Simulation summary

Task: estimate the PBEsol result for La<sub>2</sub>NiCuO<sub>6</sub> (11-20) in R-3 (5.4 Å slab).
Answer: surface energy per unit area 1.1 J/m2

Task: estimate the sX-LDA result for ordered Sc<sub>0.25</sub>In<sub>0.5</sub>Al<sub>0.25</sub>N in R3m.
Answer: calculated VBM–CBM gap 2.4 eV

Task: estimate the LDA result for MgTaPt2 in P4/mmm (remark: doubtful: it includes the strain energy of another functional's geometry).
Answer: formation energy per atom -0.8 eV/atom

Q: What does LDA give for substitutional I on the Te site (I<sub>Te</sub>) (site 1 of 4) in HfZr<sub>2</sub>Se<sub>2</sub>Te<sub>4</sub> in P1 (site fraction 1/16)?
A: The electronic density of states near the Fermi level (within about 0.4 eV) is 0.311 states/eV per atom.

Q: What does PBEsol give for Y<sub>2</sub>ZrIr<sub>3</sub> in P6<sub>3</sub>/mmc?
A: The elastic stiffness c33 is 289.5 GPa, the elastic stiffness c44 is 20.33 GPa, the Poisson's ratio from the Hill-averaged bulk and shear moduli is 0.369, the longitudinal sound velocity v<sub>l</sub> (polycrystalline) is 4.330 km/s, the S-wave velocity of the polycrystalline material is 1.971 km/s and the elastic Debye temperature θ<sub>D</sub> is 248.2 K.

Task: estimate the HSE06 result for Nb<sub>5</sub>C<sub>2</sub> (001) in C2/c (13.6 Å slab).
Answer: vacuum work function 3.4 eV

Q: What does PET-MAD-S 1.6 (machine-learned potential) give for Ge substituting for Al in ZrNbAlC in P-3m1 (1 in 8)?
A: The substitution energy is -0.4 eV.

Q: What does HSE06 give for substitutional Ga on the Zn site (Ga<sub>Zn</sub>) in chalcopyrite ZnSiAs<sub>2</sub> (site fraction 1/8) (remark: doubtful: it includes the strain energy of another functional's geometry)?
A: The substitution energy is 1.2 eV.

Task: estimate the HSE06 result for neutral Te on the In site (Te<sub>In</sub>) in a sheet of AuInTe<sub>2</sub> (simulation box of 32 atoms).
Answer: calculated largest energy gap near the Fermi level 1.024 eV, calculated energy of the lowest unoccupied state relative to the highest occupied state 1.024 eV, total magnetization of the cell 1 μB and maximum local spin moment 0.347 μB

Q: What does r2SCAN+rVV10 give for layered perovskite Sr<sub>2</sub>VO<sub>4</sub>?
A: The net magnetic moment μ is 0.1 Bohr magnetons per atom.

Q: What does HSE06 give for Sc<sub>2</sub>HfZn<sub>6</sub> in P6/mmm?
A: The electronic density of states near the Fermi level (within about 0.2 eV) is 0.566 states/eV per atom.

Task: estimate the r2SCAN result for substitutional Cu on the Zn site (Cu<sub>Zn</sub>) in BeZnS<sub>2</sub> in Pna2<sub>1</sub> (site fraction 1/8).
Answer: lattice parameter a 6.183 Å, b-axis length 7.267 Å, cell length c 5.957 Å, mean distance between the dopant and its 4 nearest neighbours 2.292 Å and relative change in mean atomic volume -0.538 %